According to HSE06, SnNi4SiO8 in F-43m, No. 216 (under 2 GPa pressure) has a lowest optical phonon at the zone centre (negative if imaginary) of 152.9 cm⁻¹.
At the r2SCAN level, Sc2PS in P4/mmm, No. 123 shows a theoretical band gap of 0.00 eV.
According to LDA, MgGa2Se4 (magnesium gallium selenide) in P-42m, No. 111 has an electron effective mass of 0.15 m_e.
According to vdW-DF, HfK2I6 in R-3, No. 148 has a formation energy of -1.60 eV/atom.